Computed values

1. MgRh4Sn6 (space group I-42m): r2SCAN meta-GGA bulk modulus 118 GPa
2. NbMn3Pt12 (space group P4/mmm): r2SCAN meta-GGA bulk modulus 235 GPa
3. CaRuIr2Ga4 (space group R-3m): r2SCAN meta-GGA bulk modulus 113 GPa
4. Mg2In6Sn (space group P-1): r2SCAN meta-GGA bulk modulus 44 GPa
5. Zr3Ni3As4 (space group I-43d): r2SCAN meta-GGA bulk modulus 150 GPa
6. MgCo6As3P (space group P-6m2): r2SCAN meta-GGA bulk modulus 169 GPa
7. Y3Au4Si4 (space group Immm): r2SCAN meta-GGA bulk modulus 119 GPa
8. Sr3Pd2Si4 (space group C2/m): r2SCAN meta-GGA bulk modulus 71 GPa
9. CaPdPtAl2 (space group P4/nmm): r2SCAN meta-GGA bulk modulus 105 GPa
10. HfTa4Mn5 (space group P4/mmm): r2SCAN meta-GGA bulk modulus 235 GPa
11. MgAg2In (space group Fm-3m): r2SCAN meta-GGA bulk modulus 80 GPa
12. Ba3In(BO3)3 (space group R-3): r2SCAN meta-GGA bulk modulus 87 GPa
13. In4Sb3P (space group Pmm2): r2SCAN+rVV10 bulk modulus 50 GPa
14. NaGeSbO5 (space group C2/c): r2SCAN meta-GGA bulk modulus 104 GPa
15. CaMnAs2O7 (space group P2_1/c): r2SCAN+U bulk modulus 70 GPa
16. Sc2TiO5 (space group Cmcm): r2SCAN meta-GGA bulk modulus 176 GPa
17. Zr3TiIn (space group Cmcm): r2SCAN meta-GGA bulk modulus 99 GPa
18. TiNb3Ga2C2 (space group P3m1): r2SCAN meta-GGA bulk modulus 180 GPa
19. La3CS2 (space group C2/c): r2SCAN meta-GGA bulk modulus 83 GPa
20. Sr2Ni2AsP (space group P-6m2): r2SCAN meta-GGA bulk modulus 79 GPa
21. ScMgNi2 (space group P4/mmm): r2SCAN meta-GGA bulk modulus 102 GPa
22. CaMoO3 (space group P-1): r2SCAN+U bulk modulus 176 GPa
23. Ti2IrAl3 (space group P6_3/mmc): r2SCAN meta-GGA bulk modulus 152 GPa
24. SrCaAgAu (space group Amm2): r2SCAN meta-GGA bulk modulus 40 GPa
25. K2B4O5(OH)4·H2O (space group P-1): r2SCAN meta-GGA bulk modulus 34 GPa
26. YZrFe6B4 (space group Pmmm): r2SCAN meta-GGA bulk modulus 191 GPa
27. Ca2MgAl2Si3O12 (space group P-1): r2SCAN meta-GGA bulk modulus 132 GPa
28. BaMg6Zn2 (space group P4/mmm): r2SCAN meta-GGA bulk modulus 37 GPa
29. NbVO4 (space group P2_1/c): r2SCAN+U bulk modulus 218 GPa
30. Ti3PdAl4 (space group P4/mmm): r2SCAN meta-GGA bulk modulus 130 GPa
31. Ca2RuAl3 (space group P6_3/mmc): r2SCAN meta-GGA bulk modulus 75 GPa
32. V6NiPt (space group Pm-3): r2SCAN meta-GGA bulk modulus 205 GPa